First-principles data

r2SCAN meta-GGA gives a complex of Si-site B and Si-site Ga (B_Si–Ga_Si) in quartz (silica) [P3221] (energetically preferred configuration in each charge state) (remark: the pair may not be bound; not checked against measurements) a lowest principal value of the force dipole tensor at defect charge q = -2, Fermi level at the top of the valence band (positive when it dilates the crystal) of -3.8 eV, an intermediate principal value of the force dipole tensor (elastic dipole, positive for dilation of the crystal) in the -2 charge state, EF at the valence band top of -2.5 eV and a largest elastic dipole eigenvalue at charge -2, Fermi energy at the valence-band maximum (positive if the lattice expands) of 2.3 eV.

HSE06 ΔSCF on r2SCAN geometries predicts that P on C's site next to Sc on Si's site in 4H-SiC [P63mc] (4H polytype, charge 0, on the C site with 4 Si at 1.89 Å and the Si site with 4 C at 1.88 to 1.89 Å, atom: Sc with 4 C at 2.08 to 2.38 Å, 1 P at 2.43 Å and 3 Si at 2.68 Å, part of the defect) (remark: such values missed their lab check, which had only other elements) has a Sc 2p core-level shift with respect to Sc_Si in the -1 charge state of 0.00 eV.

DD-PBE0 on HSE06 geometries predicts that La-site Co (Co_La) in A-type lanthana (charge +1, spin 5/2, about C3v symmetry, nucleus: Co with 4 O at 1.79 to 1.84 Å, part of the defect and with the most spin) has a net spin within the atom's Voronoi cell of 3.220 electrons.

r2SCAN meta-GGA predicts that oxygen-deficient ferroelectric o-phase Hf0.5Zr0.5O2 (Pca2_1), uncompensated, O-site vacancy fraction 1.56% ((111) layer under equibiaxial strain of 0%, one Hf16Zr16O63 special quasi-random cell, domain-wall-free switching with interchange of spacer and polar sublayers) (remark: the same calculation in r2SCAN+rVV10 missed its lab check; real films switch at far lower fields) has a forward-switching intrinsic Ec, from the steepest gradient of the energy–polarization path of 13.9 MV/cm and an intrinsic coercive field from the maximum slope of the switching path, backward of 11.7 MV/cm.

LC-ωPBE-D3(BJ)/SMD//B3LYP-D4 with no outer waters and a literature proton hydration energy predicts that the aqueous half-reaction [Co(C10H12N2O8)]⁻ + H2O + e⁻ ⇌ [Co(C10H12N2O8)(H2O)]²⁻ (ligand, in any protonation state: ethylenediaminetetraacetate) (remark: the same calculation in ωB97M-V/SMD missed its lab check; the method's mean absolute error on like measurements is 0.44 V) has a standard reduction potential vs. SHE of -0.01 V.

r2SCAN+rVV10 gives AlN, layered hexagonal, buckling suppressed by constraint, cation-site dopants Be (12.5%) and Ge (12.5%) (zero pressure, one Al36Be6Ge6N48 SQS) an Al effective coordination number of 4.4, a mean bond distance of Al to its bonded neighbours of 1.926 Å, a Ge effective coordination number of 4.3, a mean bond distance of Ge to its bonded neighbours of 1.896 Å, a Be effective coordination number of 3.4 and a mean bond distance of Be to its bonded neighbours of 1.814 Å.

rev-vdW-DF2//r2SCAN+rVV10 predicts that the etch step (*Ge)SiH3 + *Ge-H → *Ge + *Ge + SiH4(g) (SiH4 leaving, with a neighbour's H; once the site has reacted with 2 H2) on (100)-oriented Si0.5Ge0.5 with a 2×1 surface whose dimer atoms each carry one H (initial coordination shell of the reacting Si: 3 H at 1.48, 1.48 and 1.49 Å plus 1 Ge at 2.39 Å, scissile bond 2.39 Å, supercell area 1.22 nm²) (remark: not checked against measurements; may include the relief of strain in an etched pit; one random arrangement of the alloy) has a ΔEr with products still adsorbed of 0.49 eV.

DFT (PBEsol) gives Ag on W's site at the ⟨100⟩ edge dislocation in W [Im-3m] (Burgers vector ⟨100⟩, line along ⟨011⟩, glide plane (011), one defect per 8.9 Å of line) a nearest-neighbor distance of Ag at the dislocation core of 2.64 Å, a Löwdin atomic charge of Ag at the dislocation core of 0.52 e, a distance of the lowest-energy site from the dislocation core centre of 1.5 Å and an excess Voronoi cell volume at its preferred segregation site in the solute-free core of 24.5 %.

ωB97M-V/C-PCM//B3LYP-D4 gives the hydrolysis of the Si–O bond of Si(OH)F2-OH in aqueous solution (model with 3 extra explicit waters, reacting associatively in pure water) (remark: this method missed its lab check) a Gibbs free energy of activation ΔG‡ at 25 °C for the greatest climb from the reactants or any previously reached minimum of 38.6 kJ/mol and a log10(k_Eyring/s⁻¹) per bond at 25 °C in pure water of 6.0.

r2SCAN+rVV10 gives a nonpolar o-phase (Pbcn) Hf0.5Zr0.5O2 (111) film with 2 layers of metal ions and vacuum on both sides (indices defined for lattice constants 4.9, 5.7, 5.2 Å, hafnium and zirconium occupying alternate planes, nothing adsorbed) (remark: not checked against measurements; it may have no barrier to the lower form; only metastable) an ECN of cation layer 1 from the higher-vacuum-level face of 4.8 and an ECN of cation layer 2 from the higher-vacuum-level face of 5.1.

r2SCAN meta-GGA predicts that an O atom (bonded to 4 Zn; 3.31 Å from the defect) at an O vacancy (charge +2; the missing O was bonded to 4 Zn; nearest metals Zn at 2.0 Å, Zn at 2.2 Å, Zn at 2.6 Å, Zn at 2.9 Å and Zn at 3.3 Å) in a-Ga-Zn-O (cation ratio Ga:Zn = 1:5) (remark: such values missed their lab check; a learned potential made the glass) has an oxygen-17 quadrupolar coupling C_Q of 3.78 MHz and an electric field gradient asymmetry parameter of 0.59.

HISS + transition-state theory with a kT/h prefactor gives a regular Al-O bond near the interface of amorphous Al2O3 on SnO(001) (0.4 Å into the amorphous Al2O3 from interface 1, total charge 0, reaction: Al-O + HF → Al-F + H-O) (remark: one path at one site in one model; the bonds that change differ from those named; an end point may not be fully relaxed; may include a change elsewhere in the stack; more than one step, with one saddle converged; HSE06 and r2SCAN have different tops; not checked against measurements) a log10 of the ZPE-corrected reverse rate constant in s⁻¹ at 125 °C of 0.2 and a log10 of the ZPE-corrected reverse rate constant in s⁻¹ at 400 °C of 5.7.

r2SCAN meta-GGA gives an O atom (bonded to 3 In; 3.17 Å from the defect) at an O vacancy holding one H (charge -1; as H on metal; the missing O was bonded to 2 In, 1 Ga and 1 Zn; nearest metals Ga at 2.1 Å, In at 2.1 Å, Zn at 2.5 Å, In at 2.5 Å and In at 3.6 Å) in a-In–Ga–Zn–O with cation ratio In:Ga:Zn = 3:2:1 (remark: not checked against measurements; a learned potential made the glass; metals trap two of the electrons, and in HSE06 such forms are almost never as stable as charge +1; includes a lasting rearrangement of the glass; without the cell's charged background, about 0.2 eV higher per unit of positive charge; with the core hole its sign may differ) an initial-state O 1s core-level binding energy shift relative to the O average in the defect-free film of -0.71 eV and a change in the atom's initial-state O 1s binding energy on introducing the defect of -0.19 eV.

r2SCAN on r2SCAN+rVV10 geometries predicts that a C atom (bonded to H, N and 2 C; one of 2 alike) of intact adsorbed SiH3(NiPr2) on bare cubic TaN(100), distorted (coverage 0.65 per nm²) (remark: the thin slab distorts; the surface is metastable, as it has a lower form; at best metastable, as a reacted form is lower) has a Bader atomic charge q(C) in the electronic ground state of 0.39 e and a spread of the C 1s initial-state shifts across like atoms (highest minus lowest) of 0.14 eV.

HSE06 (relaxed in HSE06) gives Cl_O in low-density a-InGaZnO4 (5.24 g/cm³) (at an O position whose bonds measured 1.81 and 1.86 Å to Ga and 2.00 Å to Zn before the defect was introduced) (remark: a learned potential made the glass; not checked against measurements; one site in one model; a lower form exists) a Fermi level, counted upwards from the conduction band minimum, at which the ion takes two electrons and parts into a neutral O vacancy and a distant ion (charge +1) of 0.40 eV.

r2SCAN+rVV10 gives the reaction Sn-O + HCl → Sn-Cl + H-O of one molecule with one Sn-O bond in amorphous phase of SnO2 (once reacted, at one 1.97-Å bond, selected as giving a low product energy, whose attacked Sn carries 5 O and whose leaving O carries 2 Sn set at 142° to the bond) (remark: a learned potential made the glass; other bonds change too; the molecule falls apart with no barrier; the attacked bond doesn't fully break) a Bader charge on the attacked Sn atom of 2.52 e, a q_Bader(leaving O) of -1.31 e, a net Bader charge on the reacting molecule's Cl of -0.59 e and a QTAIM charge of the transferred H atom of 0.65 e.